HfO2 (Pca21), In on Hf's site, charge 0, spin 1/2, about C1 symmetry, nucleus: Hf with 7 O at 2.05 to 2.20 Å, 2.14 Å from the atom with the most spin / DD-PBE0 on HSE06 geometries (remark: a lower, rearranged state exists; the electron may be partly the host's own; the isotropic part lacks core polarization) / A_iso(¹⁷⁷Hf) -9.96 MHz / ¹⁷⁷Hf anisotropic hyperfine parameter b (A∥ = a + 2b) -0.29 MHz